Calculated properties

LAK with a full core hole on r2SCAN geometries run on amorphous InGaZnO4, O atom (neighbours Zn at 1.94 Å (which has 4 O), In at 2.07 Å (6 O), In at 2.18 Å (6 O), In at 2.34 Å (6 O); 3.59 Å from the defect) at an O vacancy (charge +2; the missing O was bonded to 2 Ga and 1 Zn; nearest metals Zn at 1.9 Å, Ga at 2.1 Å, Ga at 2.7 Å, In at 3.6 Å and Ga at 3.8 Å) (remark: such values missed their lab check; a learned potential made the glass; includes a lasting rearrangement of the glass) finished: O K-edge absorption onset shift relative to the same atom without the defect = -0.30 eV, O K-edge absorption centroid shift relative to the same atom without the defect = 0.55 eV